DFT results

Ag2CdI4 (I-42m) was studied in HSE, where its formation enthalpy equals -0.63 eV atom⁻¹.
Within r2SCAN+rVV10, orthorhombic strontium cadmium antimonide Sr$_2$CdSb$_2$ (Cmc2$_1$, orthorhombic) (remark: doubtful: it includes the strain energy of another functional's geometry) is found to have a formation enthalpy of -1.02 eV atom⁻¹.